* α-Al2O3 (space group R-3c), Mn on Al's site, charge +1, spin 3/2, about C3 symmetry, nucleus: Al with 6 O at 1.83 to 2.02 Å, 2.66 Å from the atom with the most spin: PBEsol on HSE06 geometries (remark: the isotropic part lacks core polarization) isotropic ²⁷Al hyperfine coupling a 2.71 MHz, axial ²⁷Al hyperfine coupling b (A∥ = a + 2b) 1.04 MHz
* AlN, nitrogen-site carbon neighboring nitrogen-site carbon, charge +1, spin 1/2, about Cs symmetry, nucleus: Al with 4 N at 1.88 to 1.90 Å, 4.92 Å from the atom with the most spin, mean of 2 alike: PBEsol on HSE06 geometries (remark: this charge is never the stable one; the isotropic part lacks core polarization) isotropic ²⁷Al hyperfine coupling a 5.72 MHz, axial ²⁷Al hyperfine coupling b (A∥ = a + 2b) 0.80 MHz